DFT results

Sn2In2Zn3Sr6Se16 (space group No. 199)
functional: r²SCAN+rVV10
mean surface energy of the equilibrium shape: 0.59 J/m²
flatness of the equilibrium shape: 1
elongation of the equilibrium shape: 1
sphericity of the equilibrium shape: 0.95
formation energy of a 5 nm particle: -1.213 eV per atom

MgBe8C3N2 (space group P-3m1), neutral N vacancy
functional: r²SCAN
change of the net moment by a vacancy: 0.00 μB